Computed values

formula & space group & system & method & result \\
\hline
SnSi7C8 & Pm & - & DFT (PBE) & unit cell dimension a 5.472 Å; b lattice parameter 3.152 Å; c 10.36 Å \\
Ge7Si3 & Cm & Sb substituting for Si (next to 3 Ge and 1 Si), 1 in 9 & PET-MAD-S 1.6 (machine-learned potential) & ΔE_sub 0.71 eV \\
(11-20) hexagonal MoSiC2 surface & P63mc, No. 186 & 6.2 Å thick film & DFT (r2SCAN) & workfunction 4.76 eV \\
trigonal Se & P3121, No. 152 & substitutional iodine atom (I_{Se}), site fraction 1/27 & DFT (PBEsol) & ΔE_sub 0.75 eV \\